Computed values

Compound	Space group	System	Functional	Density of states N(E) averaged over approximately EF ± 0.4 eV [states/eV per atom]
Al5CuNi	R3m	zinc dopant on an aluminum site (site 3 of 5), 1 in 20	PBEsol	0.385